Simulation summary

When MgH4O2Br2 (C2/m) is calculated with r2SCAN meta-GGA, the volume is 15.9 Å³/atom. We ran PET-OMat-S (machine-learned potential) on GaB2P2Sb (P3m1) and found that its bulk modulus K is 99 GPa. We ran GGA-PBEsol on In3Ga2P4Sb (R3m) (+1.6% biaxial strain in the (0001) plane) and found that its volume is 25.5 Å³/atom. When Al3Ga2Hf (P-4m2) is calculated with r2SCAN meta-GGA, the a-axis lattice constant is 4.018 Å, the unit-cell parameter c is 6.596 Å, the volumetric mass density is 6.220 g/cm3 and the ⟨d_NN⟩ is 2.623 Å.